First-principles data

ordered Sn0.125Si0.875C (No. 216) by GFN1-xTB (tight binding) -> Voigt–Reuss–Hill shear modulus 126.7 GPa, Hill-averaged Young's modulus 313.2 GPa, c11 313.0 GPa, c12 139.8 GPa, c44 163.6 GPa
BaMg2SbBi (P3m1) by PET-OMAD-S (machine-learned potential) (remark: without LO-TO splitting) -> top zone-centre optical mode 225 1/cm
WAl2 (No. 63) by optB88-vdW -> cell volume per atom 15 Å^3/atom
MgPt3Ag2 (P-3m1) by DFT-r2SCAN -> electronic DOS in a window of about ±0.2 eV centered on the Fermi energy 0.249 states/eV per atom
La2Sn2S3OCl2 (Pm) by DFT-PBEsol -> calculated E_g 1.2 eV
NiCo3Si4 (No. 146) by DFT-r2SCAN -> compression modulus 239 GPa
InSn (No. 123), at 1 GPa by DFT-HSE06 -> cell volume per atom 27 Å^3/atom
Si5C (No. 119) by mBEEF -> cell volume per atom 16 Å^3/atom
GeSi2 (No. 156) by PET-OMat-S (machine-learned potential) -> lowest zone-center optical phonon frequency (negative if imaginary) 51.13 1/cm
Mg2SiTe4 (I-42m) by DFT-PBEsol -> electron effective mass m* 0.63 m0
ordered Ta0.5Nb0.5W0.5Mo0.5 (No. 216) by PET-OMAD-S (machine-learned potential) -> compression modulus 217 GPa
CsNaMoCl6 (No. 149), under biaxial strain of -1.2% in the (0001) plane by MACE-MPA-0 (machine-learned potential) (remark: without LO-TO splitting) -> top zone-centre optical mode 306 1/cm
Ti3NbRu4 (Pmmm) by DFT (LDA) -> cell volume per atom 14 Å^3/atom
ordered Sn0.5Ge0.5 (No. 12), at 4 GPa by DFT-PBEsol -> electronic DOS in a window of about ±0.2 eV centered on the Fermi energy 0.022 states/eV per atom
Ga6Si5 (R-3c), on the lattice of Al6Si5 by DFT-r2SCAN (remark: without LO-TO splitting) -> top zone-centre optical mode 416 1/cm
PbYAgS2Se (No. 63) by DFT-r2SCAN -> lowest zone-center optical phonon frequency (negative if imaginary) -36.92 1/cm
Sc2AlGaN4 (C2/m), -1.2% biaxial strain in the (001) plane by DFT-HSE06 -> calculated E_g 2.3 eV
CdZn5Te6 (R3m) by DFT-PBEsol -> Debye temperature Θ_D from the average sound velocity 209.8 K
Y2CoGa3 (No. 8) by N12 -> electronic DOS in a window of about ±0.2 eV centered on the Fermi energy 0.726 states/eV per atom
VAu3 (No. 123) by PET-MAD-S 1.6 (machine-learned potential) (remark: not the ground state) -> cell volume per atom 17 Å^3/atom
B19 TiAu (No. 51) by EAM (force field) (remark: without LO-TO splitting) -> top zone-centre optical mode 217 1/cm
Mg2BN2I (No. 15) by DFT-HSE06 -> ΔE_f -1.0 eV/atom
Sn5Ge4Pb3 (Cm) by DFT-r2SCAN -> lowest zone-center optical phonon frequency (negative if imaginary) 18.61 1/cm
chalcopyrite AgGaTe2 by r²SCAN+D3(BJ) (remark: doubtful: it includes the strain energy of another functional's geometry) -> ΔE_f -0.3 eV/atom [observed: formation enthalpy = -140.2 kJ/mol]